First-principles data

- amorphous InGaZnO4 with a low mass density of 5.53 g cm⁻³, O atom (neighbours Ga at 1.80 Å (which has 3 O), Zn at 1.98 Å (4 O), In at 2.20 Å (4 O); 2.89 Å from the defect) at an O vacancy holding one H (charge 0; as H on metal; the missing O was bonded to 1 In, 2 Ga and 1 Zn; nearest metals Ga at 1.8 Å, In at 2.5 Å, Ga at 2.6 Å, Zn at 2.6 Å and Zn at 3.3 Å): HSE06 on r²SCAN geometries (remark: a learned potential made the glass; it may ionize in a larger cell; this form is never the stable one in HSE06) l = 0 component of the spin population in the atom's PAW augmentation sphere 0.006 electrons, on-site p spin magnetisation within the PAW radius 0.053 electrons